crystal, system, theory, remark, fraction of O character at the top of the valence band, fraction of Ti character at the bottom of the conduction band, fraction of O character at the bottom of the conduction band
(001)-oriented anatase TiO2/HfO2 superlattice, "2 + 1 cation planes per period, cell relaxed to zero stress, C2/c", r2SCAN+rVV10, not checked against measurements, 0.97, 0.93, 0.06